- NbW3S6Te2 (#8), neutral vacancy on the sulfur sublattice (site 2 of 6), 24-atom supercell: r2SCAN density of states within about 0.4 eV of the Fermi energy 0.316 states/eV per atom
- Cr2FeRhN (#123): HSE06 density of states within about 0.4 eV of the Fermi energy 0.455 states/eV per atom, spin polarization around the Fermi energy 2.43 %, largest single-site spin moment (m_max) 3.077 μ_B
- AgCu4 (#139): LDA density of states within about 0.4 eV of the Fermi energy 0.280 states/eV per atom
- Hf15B3CN11 (#8): PBEsol density of states within about 0.4 eV of the Fermi energy 0.235 states/eV per atom
- Fe4Pt3Ni5 (#38): PBEsol (remark: doubtful: it relaxed to a cell whose proportions differ from the given one's by over 8%) density of states within about 0.4 eV of the Fermi energy 1.011 states/eV per atom, spin polarization around the Fermi energy -44.67 %, largest single-site spin moment (m_max) 2.890 μ_B
- Cu11Sb3 (#6), copper-site cobalt (site 6 of 6), substitution level 1/22: PBEsol density of states within about 0.4 eV of the Fermi energy 0.345 states/eV per atom, spin polarization around the Fermi energy -4.79 %, largest single-site spin moment (m_max) 0.214 μ_B
- Sc4RuIr3 (#139), neutral vacancy on the scandium sublattice, 32-atom supercell: PBEsol density of states within about 0.4 eV of the Fermi energy 0.441 states/eV per atom
- δ-AuSn (#194): r2SCAN density of states within about 0.4 eV of the Fermi energy 0.326 states/eV per atom
- InGa2N2As (#156), neutral antisite indium on the arsenic sublattice, 24-atom supercell: rMS-RPBEl (remark: doubtful: the cell isn't fully relaxed) density of states within about 0.4 eV of the Fermi energy 0.086 states/eV per atom
- ordered TaWS3.5Te0.5 (#1), neutral vacancy on the sulfur sublattice (site 6 of 7), 24-atom supercell: r2SCAN+D3(BJ) density of states within about 0.4 eV of the Fermi energy 0.321 states/eV per atom
- Sc2Si3 (#43), scandium-site tantalum, substitution level 1/12: optB88-vdW density of states within about 0.4 eV of the Fermi energy 0.398 states/eV per atom
- L21 TiMn2Al, neutral antisite titanium on the aluminum sublattice, 32-atom supercell: r2SCAN (remark: doubtful) density of states within about 0.4 eV of the Fermi energy 0.631 states/eV per atom, spin polarization around the Fermi energy -34.21 %, M_tot per cell 24.15 μ_B, largest single-site spin moment (m_max) 2.340 μ_B
- CrSb3Se6S2 (#12): vdW-DF-C09 density of states within about 0.4 eV of the Fermi energy 0.316 states/eV per atom, spin polarization around the Fermi energy -2.72 %, largest single-site spin moment (m_max) 2.394 μ_B
- ordered ZrW0.5Mo0.5S4 (#25): r2SCAN+SOC density of states within about 0.4 eV of the Fermi energy 0.503 states/eV per atom
- ScZr2As (#63), arsenic-site antimony, substitution level 1/6: PBEsol density of states within about 0.4 eV of the Fermi energy 0.886 states/eV per atom
- Sc2Ir2O7 (#227), iridium-site chromium, substitution level 1/8: PBEsol density of states within about 0.4 eV of the Fermi energy 0.471 states/eV per atom, spin polarization around the Fermi energy 14.13 %, M_tot per cell 0.385 μ_B, largest single-site spin moment (m_max) 1.891 μ_B
- Ti4GaC2 (Cmcm), neutral Ga vacancy, 42-atom cell: HSE06 density of states within about 0.4 eV of the Fermi energy 0.410 states/eV per atom
- Ag9Zn2Al (#123): PBEsol density of states within about 0.4 eV of the Fermi energy 0.296 states/eV per atom
- ordered In0.625Ga0.375Te (#139): r2SCAN+SOC density of states within about 0.4 eV of the Fermi energy 0.392 states/eV per atom
- TiNiGe (#189): r2SCAN density of states within about 0.4 eV of the Fermi energy 0.638 states/eV per atom
- MnFeGa12 (#38), gallium-site zinc (next to 1 Fe and 10 Ga), substitution level 1/24: r2SCAN (remark: doubtful: the cells may differ in a second way, such as a distortion that only some of them made, so their differences needn't come from the stated change) density of states within about 0.4 eV of the Fermi energy 0.298 states/eV per atom
- PdAgCu4Sn2 (Pm), neutral Sn-on-Pd antisite, 32-atom cell: HSE06 density of states within about 0.4 eV of the Fermi energy 0.225 states/eV per atom
- CrPd5Te (#123), neutral antisite palladium on the tellurium sublattice, 28-atom supercell: PBEsol (remark: not the ground state) density of states within about 0.4 eV of the Fermi energy 0.876 states/eV per atom, spin polarization around the Fermi energy 56.96 %, M_tot per cell 11.33 μ_B, largest single-site spin moment (m_max) 2.921 μ_B
- Pt3Ni4Ge4 (#156): HSE06 density of states within about 0.4 eV of the Fermi energy 0.314 states/eV per atom
- Sc3PtAu2In3 (P31m): r2SCAN+SOC density of states within about 0.4 eV of the Fermi energy 0.404 states/eV per atom
- ordered ScVGe0.5Si0.5 (#99): r2SCAN density of states within about 0.4 eV of the Fermi energy 0.609 states/eV per atom, spin polarization around the Fermi energy 12.06 %, largest single-site spin moment (m_max) 0.271 μ_B
- SrPd2Ga5 (#71): HSE06 density of states within about 0.4 eV of the Fermi energy 0.262 states/eV per atom
- Y6AuAg5 (#10), yttrium-site lanthanum (14-fold site), substitution level 1/12: r2SCAN+SOC density of states within about 0.4 eV of the Fermi energy 0.682 states/eV per atom
- Sr4Se3 (#12): SOGGA11 density of states within about 0.4 eV of the Fermi energy 0.290 states/eV per atom
- HfTaNb2Ni4Si8 (#107): HSE06 density of states within about 0.4 eV of the Fermi energy 0.229 states/eV per atom, spin polarization around the Fermi energy -17.94 %, largest single-site spin moment (m_max) 0.577 μ_B
- Ti2Ir6B (#123), neutral vacancy on the iridium sublattice (13-fold site), 36-atom supercell: r2SCAN+SOC density of states within about 0.4 eV of the Fermi energy 0.394 states/eV per atom
- Hf5In (#189), hafnium-site zirconium (next to 10 Hf and 2 In), substitution level 1/30: HSE06 density of states within about 0.4 eV of the Fermi energy 0.529 states/eV per atom